DFT results

Q: What does r2SCAN give for orthorhombic La$_{2}$Pd$_{5}$Zn$_{4}$ in Fmmm?
A: The volume is 19.0 Å³ per atom.

Task: estimate the r2SCAN+rVV10 result for monoclinic C$_{8}$H$_{10}$Cu$_{2}$F$_{4}$N$_{4}$O$_{2}$ in P2$_{1}$/c.
Answer: quadrupole coupling size (O) 6.51 MHz and highest NQR line (O) 1.81 MHz

Task: estimate the r2SCAN result for tetragonal Li$_{3}$PuO$_{4}$ in I4/mmm.
Answer: electron density of states mass 13 m_e, effective density of conduction states at 300 K 1.2e+21 per cm³, distance to the next conduction band of its spin 0.14 eV, hole mass 3.5 m_e, hole density of states mass 6.1 m_e and effective density of valence states at 300 K 3.8e+20 per cm³

Q: What does r2SCAN give for orthorhombic Cu$_{2}$C$_{3}$N$_{3}$H$_{3}$I$_{2}$ in Cmc2$_{1}$?
A: The mean Bader charge (Cu) is 0.48 e, the mean Bader charge (C) is 1.18 e, the mean Bader charge (N) is -1.31 e, the mean Bader charge (H) is 0.12 e and the mean Bader charge (I) is -0.46 e.

Task: estimate the r2SCAN result for hexagonal Y$_{3}$RhIr$_{2}$Zn$_{3}$ in P$\bar{6}$2m.
Answer: wavelength (dip in reflectance) 390 nm and reflectance (dip in reflectance) 54 %

Task: estimate the r2SCAN result for cubic UBe$_{13}$ in Fm$\bar{3}$c.
Answer: absorption of a small sphere in water (400 to 700 nm) 14 μm²/μm³ and absorption of a small sphere in water (700 to 1350 nm) 7.2 μm²/μm³

Task: estimate the r2SCAN result for triclinic Bi$_{2}$Au$_{5}$F$_{21}$ in P$\bar{1}$.
Answer: electrons per atom (filled shells, Bi 6s) 1.9, band centre from the valence band top (filled shells, Bi 6s) -7.32 eV, electrons per atom (filled shells, Bi 6p) 0.8, band centre from the valence band top (filled shells, Bi 6p) -4.71 eV, electrons per atom (filled shells, Au 5d) 8.6 and band centre from the valence band top (filled shells, Au 5d) -2.72 eV

Task: estimate the r2SCAN result for tetragonal La$_{2}$Pt$_{4}$AuGa$_{3}$ in P$\bar{4}$m2.
Answer: wavelength (dip in reflectance) 430 nm and reflectance (dip in reflectance) 42 %

Q: What does r2SCAN give for tetragonal BaPbZn$_{2}$F$_{8}$ in I$\bar{4}$?
A: The mean Bader basin volume (Ba) is 23.2 Å³, the mean Bader basin volume (Pb) is 20.4 Å³, the mean Bader basin volume (Zn) is 10.5 Å³ and the mean Bader basin volume (F) is 15.5 Å³.

Q: What does r2SCAN give for TaRhPt in Imm2?
A: The interband ε2 (3 eV) is 28 and the interband ε2 (5 eV) is 12.

Task: estimate the r2SCAN+rVV10 shifted to the HSE06 gap result for orthorhombic RbTl$_{2}$Sn$_{2}$Cl$_{7}$ in Imm2.
Answer: onset of direct absorption at 1 per μm 2.89 eV, calculated onset above band gap 0.03 eV, onset of direct absorption at 10 per μm 3.13 eV, direct absorption at 589 nm 0.00 per μm and efficiency of an ideal solar cell 0.5 μm thick by direct absorption 5.8 %

Task: estimate the r2SCAN result for TiPdCuAu in I-4m2.
Answer: states at Fermi level with spin-orbit coupling 0.51 per eV per atom

Q: What does r2SCAN give for monoclinic La$_{3}$Mg$_{7}$Pt$_{4}$ in C2/m?
A: The elastic constant (C44) is 35.5 GPa, the elastic constant (C55) is 17.6 GPa, the elastic constant (C66) is 21.2 GPa, the elastic constant (C15) is -3.3 GPa, the elastic constant (C25) is -0.1 GPa and the elastic constant (C35) is -1.3 GPa.

Task: estimate the r2SCAN result for cubic Ba$_{2}$Ca$_{6}$Pt in Fm$\bar{3}$m.
Answer: colour CIELAB (L*) 82, colour CIELAB (a*) -8, colour CIELAB (b*) 11 and colour CIELAB (C*) 13

Q: What does r2SCAN give for triclinic MnAu$_{8}$Ga$_{2}$ in P$\bar{1}$?
A: The electrons per atom (filled shells, Ga 4p) is 2.5 and the band centre from the Fermi level (filled shells, Ga 4p) is -4.25 eV.

Q: What does r2SCAN+rVV10 give for monoclinic Rb$_{3}$NpCl$_{7}$ in Cm?
A: The volume is 33.0 Å³ per atom.